Computed values

Crystal & Theory & Length of the breaking Cu-C bond in the transition state [angstrom] & C-H bond length in the transition state (forming bond) [angstrom] & Transition-state imaginary-mode wavenumber with immobile slab atoms, sign dropped [cm⁻¹] & Transition-state net Bader charge of the adsorbate [e] & ΔE$_{ZPE}$‡ for the forward reaction [eV] \\
\hline
reaction Cu(CH3)* + H* → Cu* + CH4* on Al/Cu-terminated η2-CuAl(001) (axes b < c < a) & rev-vdW-DF2 & 2.10 & 1.57 & 1149 & -0.78 & 0.00 \\